Formula, Space group, System, Theory, Remark, Result
monoclinic HfO2, "P21/c, monoclinic", "C_{O} defect, charge +3, spin 1/2, on the O site with 3 Hf at a mean 2.08 Å, about C1 symmetry, nucleus: C with 2 O at 1.38 to 1.40 Å and 3 Hf at 2.31 to 2.63 Å, part of the defect and with the most spin", r2SCAN on HSE06 geometries, in a test radical the isotropic part was over 25% off the all-electron value, isotropic HFCC for ¹³C 141 MHz; axial component b of the carbon-13 hyperfine tensor (A∥ = a + 2b) 62.2 MHz
substitutional F at the O site in a-InGaZnO with In:Ga:Zn = 2:3:1, -, at the oxygen site bound to gallium at 1.86 and 2.06 Å and to indium at 2.20 and 2.23 Å prior to defect formation, r2SCAN meta-GGA, a learned potential made the glass; not checked against measurements; one site in one model; in a larger cell the conduction band may take its electrons; includes a lasting rearrangement of the glass, E_CBM - E(1+/1-) -0.73 eV
N in place of O at the 180° domain wall on (010) in polar orthorhombic (Pca21) Hf0.5Zr0.5O2, -, "with the tetragonal pattern kept and the polar layers in register, cations ordered in planes that alternate along c, at +1% biaxial strain across the polar axis, charge -1, defect at (0.25, 0.75, 0.25) of the non-polar parent's cell, 3-fold O site, one defect per 53 Å² of wall", r2SCAN+rVV10, "not checked against measurements; the wall slides freely from some places; the wall is held partway through a step, so it depends on the defects' spacing; uncorrected for its images' field, which can attract the wall", "binding energy between defect and domain wall, Eb > 0 for attraction 0.134 eV"
initially bare wurtzite ZnO(10-10) after O → 2 Cl substitution of 4.5 O per nm², -, "removal of one surface atom as ZnCl2(g), periodic surface cell, 1.34 nm² in area", HSE06//r2SCAN+rVV10, "not checked against measurements; a rebuilt layer, which a real surface needn't reach; an upper bound", "removal energy of the most easily removed site found, with surface species providing any ligands 1.79 eV"